| compound | space group | case | method | result |
|---|---|---|---|---|
| GaAg2SrGe | I4mm | Pb_Ag defect, substituted fraction x = 1/10 | DFT (r2SCAN) | electronic density of states near the Fermi level (within about 0.4 eV) 0.349 states/eV per atom |
| Ba2MnZn2As2O2 | I4/mmm | - | hybrid DFT (HSE06) | electronic density of states near the Fermi level (within about 0.4 eV) 0.037 states/eV per atom; spin polarization around the Fermi energy 43.64 %; largest on-site spin moment 4.244 μB |
| Pd8Ge | I4/mmm | neutral V_Pd defect (next to 1 Ge and 11 Pd), 27-site supercell | DFT (PBEsol) | electronic density of states near the Fermi level (within about 0.4 eV) 1.060 states/eV per atom |
| IrO2 | P42/mnm | - | HSEsol | electronic density of states near the Fermi level (within about 0.4 eV) 0.355 states/eV per atom |
| Mn4WNb | P-3m1 | - | DFT (PBEsol) | electronic density of states near the Fermi level (within about 0.4 eV) 1.369 states/eV per atom; polycrystalline shear modulus in the Voigt-Reuss-Hill approximation 101.5 GPa; modulus of elasticity (Hill average) 273.1 GPa; C11 436.3 GPa; C12 239.5 GPa; C13 210.6 GPa |
| CoNi2Sn4 | R-3m | Zn substituting for Ni, 1 in 8 | hybrid DFT (HSE06) | electronic density of states near the Fermi level (within about 0.4 eV) 0.359 states/eV per atom |
| Hf4Nb2TiC7 | Imm2 | neutral C vacancy (site 6 of 7), 28-atom cell | hybrid DFT (HSE06) | electronic density of states near the Fermi level (within about 0.4 eV) 0.194 states/eV per atom |
| MoZr3Si2 | Pmc21 | neutral V_Zr defect (site 3 of 3), 24-site supercell | r2SCAN+SOC | electronic density of states near the Fermi level (within about 0.4 eV) 0.743 states/eV per atom |
| Pd2Pt6Ca2P | Cm | Ag_Pt defect (8-fold site), substituted fraction x = 1/18 | DFT (r2SCAN) | electronic density of states near the Fermi level (within about 0.4 eV) 0.451 states/eV per atom |
| Nb4TaHfB8 | C2/m | - | OFR2 | electronic density of states near the Fermi level (within about 0.4 eV) 0.247 states/eV per atom; mixing energy relative to HfNb2B4 and TaNb2B4 in the Immm structure -3.078 meV per atom |
| YCr2O6 | P-31m | - | SCAN+rVV10 | electronic density of states near the Fermi level (within about 0.4 eV) 0.417 states/eV per atom; spin polarization around the Fermi energy 100 %; largest on-site spin moment 1.792 μB |
| Al3AgLa12 | P4/mmm | neutral V_La defect (site 2 of 5), 32-site supercell | hybrid DFT (HSE06) | electronic density of states near the Fermi level (within about 0.4 eV) 1.042 states/eV per atom |
| Rh7V | Fm-3m | neutral Vac_Rh defect (next to 10 Rh and 2 V), 32-site supercell | DFT (r2SCAN) | electronic density of states near the Fermi level (within about 0.4 eV) 1.096 states/eV per atom |
| Ni4AuGa3 | P4/mmm | neutral Au-on-Ga antisite (site 1 of 3), 32-atom cell | optB88-vdW | electronic density of states near the Fermi level (within about 0.4 eV) 0.478 states/eV per atom |
| Sr3Zn3Al | P-1 | neutral Zn vacancy (next to 2 Zn), 28-atom cell | hybrid DFT (HSE06) | electronic density of states near the Fermi level (within about 0.4 eV) 0.577 states/eV per atom |
| BaSn2Ge2 | I4/mmm | Sr substituting for Ba, 1 in 5 | hybrid DFT (HSE06) | electronic density of states near the Fermi level (within about 0.4 eV) 0.327 states/eV per atom |